DFT results

compound	method	remark	density [g/cm³]
amorphous La59Si30Zr11 oxide	r2SCAN+rVV10	a learned potential made the glass	5.25
a-La₂O₃–ZrO₂ (39.9 mol% La₂O₃, 60.1 mol% ZrO₂)	r2SCAN+rVV10	a learned potential made the glass	5.86